Computed values

Crystal	Case	Functional	Remark	⁷¹Ga C_Q [MHz]	Quadrupole asymmetry parameter η
non-crystalline InGaZnO4 formed by cooling at 270 kelvin per picosecond	Ga atom (neighbours O at 1.80, 1.83 and 1.90 Å; H at 1.64 Å; nearest metal Zn at 3.07 Å; 1.64 Å from the defect) at an O vacancy holding two H (charge +2; as one H on metal and a hydroxyl; the missing O was bonded to 2 Ga and 1 Zn; nearest metals Ga at 1.8 Å, Zn at 1.9 Å, Ga at 2.4 Å, In at 2.8 Å and Zn at 3.6 Å)	r2SCAN	such values missed their lab check; a learned potential made the glass; includes a lasting rearrangement of the glass	-16.8	0.14